RPBE//r2SCAN+rVV10 run on a-SiO2 surface with OH coverage of 4.1 nm⁻², etch step (*O)3SiF + H2(g) → (*O)2SiHF + *OH (H2 breaking the Si-O back bond), attack on the 1.63 Å bond of the Si with pre-reaction bonds to F (1.58 Å) and O (1.60, 1.61, 1.63 Å), in a cell of 1.45 nm² (remark: not checked against measurements; one patch of a glass that a learned potential made; one site of one small amorphous model; the reference surface relaxed to a lower form; the surface is metastable, as it has a lower form) finished: reactant adsorption energy (negative if bound) = 0.01 eV, reaction energy from separated reactants to product = -0.05 eV
r2SCAN-D4//ωB97X-D3(BJ) run on dissociative ionization of gaseous BeBr by electron impact to give Be + Br⁺ + 2 e⁻ (remark: not checked against measurements) finished: 0 K thermochemical limit for the reaction = 15.43 eV
HISS + one-dimensional multiphonon theory with HSE06 coupling run on beta-Si3N4 (P63/m), Os on Si's site, net spin 0 μB at charge -2 and 1 μB at charge -3 (remark: one charge is never the lowest (negative U); the spin is unsure; from an extrapolated curve; the repulsion is overstated; depends on where the coupling is taken; such values missed their lab check badly, and real capture can be far faster) finished: electron capture cross section by direct multiphonon emission at 300 K for the defect in charge state -2 = 6.5e-23 cm²
r²SCAN run on 4H-SiC, carbon–titanium complex (C_{i}–Ti_{Si}), 4H polytype, charge 0, Cs symmetry, atom: the defect's C, with 1 C, 1 Si and 1 Ti as neighbours finished: Einstein frequency along the stiffest axis (all other atoms fixed) = 1255 cm-1, single-atom vibrational frequency along the axis of intermediate stiffness with all other atoms frozen = 694 cm-1, lowest vibrational wavenumber from the single-atom partial Hessian (all other atoms frozen) = 446 cm-1
transition-state theory on optB88-vdW//r2SCAN+rVV10 run on a-HfO2 with a surface OH coverage of 6.7 per nm², methoxo(methyl)bis(methylcyclopentadienyl)hafnium adsorbed on a full inhibitor layer of butylphosphonic acid (bound by BuPO3H2 + OH* → PC4H10O3* + H2O; 3.3 per nm²), less one molecule per cell,, in-plane cell area 1.19 nm² (remark: not checked against measurements; one patch of a glass that a learned potential made; with estimated vibrations) finished: molecular desorption activation energy from the local Arrhenius slope at 250 °C = 1.40 eV, log10[k_des,mol (s⁻¹)] at 150 °C = 2.1, log10[k_des,mol (s⁻¹)] at 250 °C = 5.3, log10[k_des,mol (s⁻¹)] at 350 °C = 7.4
harmonic transition-state theory on r2SCAN+rVV10//rev-vdW-DF2 run on Si2H6* decomposition to SiH3SiH2* + H* on the Si termination of C49-TiSi2(021) in the a < c < b cell setting (remark: the same calculation in rev-vdW-DF2 missed its lab check on barriers) finished: log10 of the rate constant of the forward reaction in s⁻¹ at 200 °C = 12.8, log10 of the rate constant of the forward reaction in s⁻¹ at 300 °C = 12.7, log10 of the rate constant of the forward reaction in s⁻¹ at 400 °C = 12.7, log₁₀(k_−1/s⁻¹), reverse step, per site with θ = 1 for each reacting adsorbate, T = 300 °C = 2.1, log10 of the fraction of gas-phase collisions with the surface that lead to reaction at 300 °C = -0.6
r2SCAN+rVV10 run on single Ru adatom on a free-standing h-BN monolayer containing a single N vacancy, relaxed adsorption configuration, approached from below (remark: this method missed its lab check) finished: out-of-plane position relative to the sheet centre plane = -1.53 Å
TASK run on a Ga dangling bond (backed by three N) near the interface of SiO2 on the polar faces of Al0.25Ga0.75N, 0.5 Å into the Al0.25Ga0.75N from interface 1, the metal face, (0001), of Al0.25Ga0.75N against SiO2 (remark: one site in one model; shallow levels aren't counted) finished: most stable defect charge state with the Fermi energy at the valence-band maximum of Al0.25Ga0.75N = 1 e, most stable defect charge when the Fermi energy is at the bottom of the Al0.25Ga0.75N conduction band = -1 e